Simulation summary

Crystal	Case	Method	Remark	Result
B1 PbSe	P_Pb defect	r2SCAN+rVV10 with HSE06 band edges	this method missed its lab check	maximum stable charge state 1 e; lowest value of q among the stable charge states 0.00 e
unsupported (001) nanosheet comprising 6 cationic layers of antipolar Pbca-HfO2	Miller indices referred to the 10.0 × 5.2 × 5.0 Å cell, unpassivated, 1 Si_Hf per 52 Å² surface cell, dopants in the second cation layer	r2SCAN on r2SCAN+rVV10 geometries	the same calculation in r2SCAN+rVV10 missed its lab check; includes a lasting rearrangement of the host	segregation energy relative to the film center (negative = favorable) -1.418 eV per Si